ordered Al<sub>0.8</sub>Ga<sub>0.2</sub>N in Immm, biaxially strained by -1.2% in the (001) plane
functional: DFT (r2SCAN)
strain energy: 5.380 meV atom⁻¹
average in-plane stress (tensile positive): -8.653 GPa

Pb<sub>2</sub>ZnSnTe<sub>4</sub> in P4mm
functional: PET-OMat-S (machine-learned potential)
cell volume per atom: 32.5 Å^3/atom